Simulation summary

compound	system	theory	remark	result
NCH₂CHN on Al/Ni-terminated NiAl(110)	-	RPBE//rev-vdW-DF2	the same calculation in rev-vdW-DF2 missed its lab check	ΔE_form with NH₃, CH₄ and H₂ gases as the energy reference 4.12 eV
W(110) with adsorbed AlH₂	-	r²SCAN+rVV10//rev-vdW-DF2	the same calculation in rev-vdW-DF2 missed its lab check; some starts fell apart, so it may be short-lived	reaction energy for formation from Al(s) and H₂(g) -1.75 eV
interstitial oxygen in amorphous InGaZnO₄ quenched at 270 K/ps	at a site where it rests at charge 0 as a peroxide ion, with O bonded to In at 2.18 Å, In at 2.21 Å, and O bonded to In at 2.11 Å, Fermi level at the conduction band minimum, against ½O2	HSE	a learned potential made the glass; not checked against measurements, and a related check on crystals missed; a single hole may be bound too weakly; one site in one model	E^f (q = -1) 0.63 eV
Co(cyclo[CCHCHCHCH])Cp adsorbed on Co/Si-terminated CoSi(100)	-	r²SCAN+rVV10//rev-vdW-DF2	the same calculation in rev-vdW-DF2 missed its lab check; the slab's lower magnetic state isn't used	formation energy E_f with respect to solid cobalt and gaseous CH₄ and H₂ 11.30 eV
N_O defect in a-In-Ga-Zn-O with a cation ratio of In:Ga:Zn = 1:2:1	at an O site originally bonded to Ga at 1.85 Å, Ga at 1.86 Å, In at 2.22 Å, Fermi level at the conduction band minimum, against ½N2 and ½O2	DD-PBE0	a learned potential made the glass; not checked against measurements, and a related check on crystals missed; a single hole may be bound too weakly; one site in one model	E^f (q = 0) 4.61 eV
O vacancy binding two H atoms in amorphous In-Ga-Zn-O (In:Ga:Zn = 2:1:2)	mean over sites, Fermi level at the conduction band minimum, against ½O2 and ½H2	r²SCAN	a learned potential made the glass; not checked against measurements	E^f (q = +2) 2.19 eV; E^f (q = 0) 4.00 eV
AlI₂ on Al/Sc-terminated Al₃Sc(111)	-	r²SCAN+rVV10//rev-vdW-DF2	the same calculation in rev-vdW-DF2 missed its lab check	formation energy E_f with respect to solid aluminum and gaseous HI and H₂ -3.46 eV
Ti(CH2)(CH3)Cp2 adsorbed on Si/Ti-terminated C54-TiSi2(131) (axes a < b < c)	-	RPBE//rev-vdW-DF2	the same calculation in rev-vdW-DF2 missed its lab check	formation energy E_f with respect to solid titanium and gaseous CH₄ and H₂ 13.58 eV
F_O defect in a-In-Ga-Zn-O with a cation ratio of In:Ga:Zn = 3:1:2	at an O site originally bonded to Zn at 1.96 Å, Zn at 2.05 Å, In at 2.11 Å, In at 2.31 Å, Fermi level at the conduction band minimum, against ½F2 and ½O2	HSE06 (relaxed in HSE06)	a learned potential made the glass; not checked against measurements; one site in one model	E^f (q = +1) -1.40 eV; E^f (q = -1) 0.40 eV
Mo(321) with adsorbed MoBr₂	-	optB88-vdW//rev-vdW-DF2	the same calculation in rev-vdW-DF2 missed its lab check; some starts fell apart, so it may be short-lived	formation energy E_f with respect to solid molybdenum and gaseous HBr and H₂ -4.41 eV
BOC(CH3)(CHC(CH3)(O)) adsorbed on Ni(111)	-	optB88-vdW//rev-vdW-DF2	the same calculation in rev-vdW-DF2 missed its lab check; some starts fell apart, so it may be short-lived	formation energy referenced to gas-phase BH₃, H₂O, CH₄ and H₂ 2.54 eV
Al(CH3CH(CH2)CH3)(CH3CH(CH3)O) adsorbed on Al-terminated Al3Ti(110)	-	r²SCAN+rVV10//rev-vdW-DF2	the same calculation in rev-vdW-DF2 missed its lab check	ΔE_form (ref. Al(s), CH₄(g), H₂O(g), H₂(g)) 2.43 eV
(O₂)_i in a-GaZnO (Ga:Zn = 1:1)	at a site beside a void where it rests at charge 0 as a triplet O2 molecule, with O bonded to no metal, and O bonded to Zn at 2.39 Å, Fermi level at the conduction band minimum, against O2 gas	HISS	a learned potential made the glass; not checked against measurements, and a related check on crystals missed; without dispersion; one site in one model	E^f (q = 0) 0.61 eV; E^f (q = -1) -1.03 eV; E^f (q = -2) -1.96 eV
star-C4 adsorbed on Si-terminated MnP-type RhSi(011) (axes b < a < c)	star-C4: three bare carbon atoms around a fourth	r²SCAN+rVV10//rev-vdW-DF2	the same calculation in rev-vdW-DF2 missed its lab check	formation energy relative to CH₄(g) and H₂(g) 10.68 eV
interstitial H in amorphous In-Ga-Zn-O with an In:Ga:Zn atomic ratio of 1:4:1	mean over sites, Fermi level at the conduction band minimum, against ½H2	r²SCAN	a learned potential made the glass; not checked against measurements; some of its traps are shallow in r2SCAN, and may ionise in a larger cell	E^f (q = -1) 0.63 eV
N_O defect in a-In-Ga-Zn-O with a cation ratio of In:Ga:Zn = 1:1:2	at an O site originally bonded to Ga at 1.92 Å, Zn at 1.94 Å, Zn at 2.03 Å, In at 2.20 Å, Fermi level at the conduction band minimum, against ½N2 and ½O2	HSE	a learned potential made the glass; not checked against measurements, and a related check on crystals missed; one site in one model	E^f (q = +1) 5.89 eV; E^f (q = -1) 3.87 eV